Simulation summary

Within r²SCAN ΔSCF on r²SCAN+rVV10 geometries, a surface O atom (bonded to H and Si, and to Zn of the adsorbate; donating an H bond to O; level with the adsorbate-free surface's top heavy atom; one of 2 alike) beside intact adsorbed ZnCl2 on silanol-terminated SiO2 (α-cristobalite, (101) face) with 4.9 single ≡Si–OH sites per nm² (coverage 0.61 per nm²) (remark: its lab check passed, but had no case like this) is found to have an EB(O 1s) (adsorbate-free surface E_vac = 0, calibrated to one experimental line) of 539.22 eV, an oxygen 1s core-electron binding energy shift (ΔCEBE) from the same level in the substrate of 1.25 eV, an initial-state term of ΔEB(O 1s) relative to the substrate line of 1.05 eV and a final-state relaxation term in BE(O 1s) − BE(substrate O 1s) of 0.20 eV.
Within HSE06 ΔSCF on r²SCAN+rVV10 geometries, a surface O atom (bonded to 2 H and Hf; donating an H bond to O; level with the adsorbate-free surface's top heavy atom) beside reacted HfCl4 (split into Cl3Hf (on Hf and O) and Cl (on Hf)) on OH-terminated m-HfO2(-111) (terminal OH: 2.3 nm⁻², bridging OH: 2.3 nm⁻²) (coverage 0.76 per nm²) (remark: its lab check passed, but had no case like this; other products may be lower) is found to have an EB(O 1s) (adsorbate-free surface E_vac = 0, calibrated to one experimental line) of 538.73 eV and an oxygen 1s core-electron binding energy shift (ΔCEBE) from the same level in the substrate of 3.53 eV.
Within PBEsol ΔSCF on r²SCAN+rVV10 geometries, a surface O atom (bonded to H and Al, and to Mo of the adsorbate; 0.5 Å below the adsorbate-free surface's top heavy atom) beside intact adsorbed MoOCl4 on amorphous Al2O3 with 7.2 OH per nm² (coverage 0.90 per nm²) (remark: its lab check passed, but had no case like this; one small patch, and a learned potential made the glass; the surface is metastable, as it has a lower form) is found to have an EB(O 1s) (adsorbate-free surface E_vac = 0, calibrated to one experimental line) of 536.92 eV and an oxygen 1s core-electron binding energy shift (ΔCEBE) from the same level in the substrate of 0.87 eV.
A surface O atom (bonded to H, Zn, In and Ga; donating an H bond to O; 1.9 Å below the adsorbate-free surface's top heavy atom) beside reacted H2O (split into OH (on Ga and In) and H (on O)) on pristine surface of amorphous InGaZnO4 (coverage 0.86 per nm²) was studied in r²SCAN ΔSCF on r²SCAN+rVV10 geometries (remark: its lab check passed, but had no case like this; one small patch, and a learned potential made the glass; other products may be lower), where its EB(O 1s) (adsorbate-free surface E_vac = 0, calibrated to one experimental line) equals 537.52 eV, its oxygen 1s core-electron binding energy shift (ΔCEBE) from the same level in the substrate equals 1.49 eV, its initial-state term of ΔEB(O 1s) relative to the substrate line equals 0.74 eV and its final-state relaxation term in BE(O 1s) − BE(substrate O 1s) equals 0.75 eV.
Within PBEsol ΔSCF on r²SCAN+rVV10 geometries, an O atom (bonded to C, and to Ir of the surface) of intact adsorbed acetic acid on (2×2) phase of fcc-site O on Ir(111) at 1/4 ML coverage (coverage 0.98 per nm²) (remark: at best metastable, as a reacted form is lower) is found to have an O 1s binding energy (referenced to the Fermi level, calibrated to one measured line) of 532.06 eV.
A surface O atom (bonded to 4 La; 0.7 Å below the adsorbate-free surface's top heavy atom) beside reacted MeOH (split into CH3O (on La) and H (on La and O)) on bare hexagonal La2O3(0001) (coverage 0.83 per nm²) was studied in r²SCAN ΔSCF on r²SCAN+rVV10 geometries (remark: its lab check passed, but had no case like this; other products may be lower; a little less sure, as it converged slowly), where its EB(O 1s) (adsorbate-free surface E_vac = 0, calibrated to one experimental line) equals 533.10 eV.